Calculated properties

Q: What does DFT (PBE) give for Cu2NiCoMn4Sb4 (I-42m)?
A: The total magnetic moment per atom is 1.4 μB/atom.

Q: What does DFT (PBEsol) give for ZnAgTi2 (110) (P4/mmm) (8.0 Å film)?
A: The total magnetic moment per atom is 0.4 μB/atom.

Q: What does DFT (PBEsol) give for the (11-20) surface of NiAs-type CrSb (P63/mmc) (4.0 Å film)?
A: The total magnetic moment per atom is 1.5 μB/atom.

As measured, Co2FeAl (Fm-3m) has a saturation moment per atom of 1.24 μB (Heusler).
Q: What does DFT (PBEsol) give for Co2FeAl (Fm-3m)?
A: The total magnetic moment per atom is 1.2 μB/atom.

Task: estimate the DFT (PBE) result for CuAu-type PtNi (110) (7.7 Å film).
Answer: total magnetic moment per atom 0.5 μB/atom

Q: What does DFT-LDA give for fcc Co (110) (5.0 Å film)?
A: The total magnetic moment per atom is 1.7 μB/atom.

Q: What does DFT (PBEsol) give for PtCo (001) (Pmma) (9.1 Å film)?
A: The total magnetic moment per atom is 1.2 μB/atom.

Q: What does DFT (PBEsol) give for AlMn2B2 MAB phase (100) (Cmmm) (4.3 Å film)?
A: The total magnetic moment per atom is 0.8 μB/atom.

Task: estimate the DFT (PBEsol) result for VWO4 (100) (Cmmm) (9.9 Å film) (remark: not the ground state).
Answer: total magnetic moment per atom 0.2 μB/atom

Q: What does DFT (PBE) give for D019 Co3W (0001) (4.0 Å film)?
A: The total magnetic moment per atom is 0.5 μB/atom.

Q: What does DFT (r2SCAN) give for LiPd2Mn (110) (Fm-3m) (6.4 Å film)?
A: The total magnetic moment per atom is 1.2 μB/atom.

Task: estimate the DFT-LDA result for NiPd (100) (C2/m) (12.8 Å film).
Answer: total magnetic moment per atom 0.5 μB/atom

Task: estimate the DFT (PBEsol) result for Fe6LiGe4 (0001) (R-3m) (6.4 Å film).
Answer: total magnetic moment per atom 1.0 μB/atom

Q: What does DFT (PBEsol) give for a (001) film of FeB (about 8 Å thick, with Ni for the outermost Fe)?
A: The total magnetic moment per atom is 0.6 μB/atom.

Task: estimate the RPBE result for NiPt3Fe2 (P2/m).
Answer: total magnetic moment per atom 1.3 μB/atom

Task: estimate the PBE+D3(BJ) result for an ultrathin sheet of VZrHfTe6 (Cm) (1 layer).
Answer: total magnetic moment per atom 0.2 μB/atom